First-principles data

CoCuInBi(010) slab in Pmc2_1, orthorhombic, 16.4 Å film by DFT-LDA → electronic DOS in a window of about ±0.2 eV centered on the Fermi energy 0.798 states/eV per atom
Pd4Au5 in Immm, (001) surface, 11.9 Å film by GGA-PBEsol → electronic DOS in a window of about ±0.2 eV centered on the Fermi energy 0.721 states/eV per atom
Ni2AgAl3(110) slab in P4/mmm, tetragonal, 6.1 Å film by DFT-LDA → electronic DOS in a window of about ±0.2 eV centered on the Fermi energy 0.368 states/eV per atom
ScIrGa2, (110)-oriented slab, about 8 Å thick (on the ordered crystal's own axes), with Y for the outermost Sc by r²SCAN → electronic DOS in a window of about ±0.2 eV centered on the Fermi energy 0.531 states/eV per atom
Co4ZnGa3 in R-3m, (11-20) surface, 8.0 Å film by GGA-PBEsol → electronic DOS in a window of about ±0.2 eV centered on the Fermi energy 1.089 states/eV per atom
Y3RhPd2Sn3(10-10) slab in P-62m, hexagonal, 19.5 Å film by DFT-LDA → electronic DOS in a window of about ±0.2 eV centered on the Fermi energy 0.530 states/eV per atom
ZrCo2Ni4(101) slab in I4/mmm, tetragonal, 11.0 Å film by HISS → electronic DOS in a window of about ±0.2 eV centered on the Fermi energy 0.339 states/eV per atom, spin polarization near the Fermi level -3.05 %, max. atomic spin moment m_s 2.217 Bohr magnetons
TaMo6(11-20) slab in R-3, rhombohedral, 17.6 Å film by GGA-PBEsol → electronic DOS in a window of about ±0.2 eV centered on the Fermi energy 0.733 states/eV per atom
Ni2Cu(001) slab in I4_1/amd, tetragonal, 10.5 Å film by HISS → electronic DOS in a window of about ±0.2 eV centered on the Fermi energy 0.208 states/eV per atom, max. atomic spin moment m_s 0.953 Bohr magnetons
CrB-type strontium monogermanide(001) slab in Cmcm, orthorhombic, 6.2 Å film by r²SCAN+SOC → electronic DOS in a window of about ±0.2 eV centered on the Fermi energy 1.083 states/eV per atom
FeIr2Ni8(001) slab in C2/m, monoclinic, 10.9 Å film by HISS (remark: doubtful: the run may have ended in a false, metastable or unconverged electronic or spin state) → electronic DOS in a window of about ±0.2 eV centered on the Fermi energy 0.179 states/eV per atom, spin polarization near the Fermi level 18.10 %
HfAuN, (010)-oriented slab, about 10 Å thick (on the ordered crystal's own axes), with Ag for the outermost Au by HISS (remark: doubtful) → electronic DOS in a window of about ±0.2 eV centered on the Fermi energy 0.223 states/eV per atom